Computed values

crystal & case & theory & remark & Mo 3d5/2 binding energy (referenced to the Fermi level, calibrated to one measured line) [eV] & Mo 3d5/2 BE shift from the substrate signal [eV] \\
\hline
bare (110)-oriented molybdenum surface & surface Mo atom (bonded to H and 10 Mo, and to 2 C and Mo of the adsorbate; 0.1 Å above the adsorbate-free surface's top heavy atom) beside reacted Mo(C6H6)2 (split into C12H11Mo (on Mo) and H (on Mo)), adsorbate coverage of 0.89 per nm² & RPBE ΔSCF on r²SCAN+rVV10 geometries & its lab check passed, but had no case like this; other products may be lower & 227.96 & 0.06 \\